Computed values

## PrCoBN (P4/nmm)
r²SCAN results
minimum over directions of the phonon-limited resistivity ρ at room temperature (r2SCAN, with SOC correction if any): 31.27 μΩ·cm

## TiMo4 (I4/m), spin-orbit: if heavy
r²SCAN results
minimum over directions of the phonon-limited resistivity ρ at room temperature (r2SCAN, with SOC correction if any): 6.89 μΩ·cm
r2SCAN electrical resistivity anisotropy ratio (max/min, including any SOC correction): 1.18
phonon-limited resistivity at 77 K from the Ziman formula (r2SCAN, including any spin-orbit correction): 0.79 μΩ·cm
temperature coefficient of the phonon-limited resistivity at room temperature (r2SCAN, with any spin-orbit correction): 0.387 % per K
Drude momentum relaxation time of electrons at room temperature in r2SCAN, with any spin-orbit coupling correction included: 15.7 fs
plasma frequency ωp (r²SCAN, with any spin-orbit correction): 6.38 eV